monoclinic HfO2 (P2_1/c), complex of a Lu dopant on a Hf site and an Y dopant on a Hf site (Lu_Hf–Y_Hf), charge 0, atom: O with 1 O at 1.50 Å, 1 Hf at 2.20 Å, 1 Lu at 2.20 Å and 1 Y at 3.02 Å, 2.2 Å from the defect | r²SCAN | Bader charge of O (ground state): -0.73 e | change in the Bader charge of O (from the perfect crystal): 0.57 e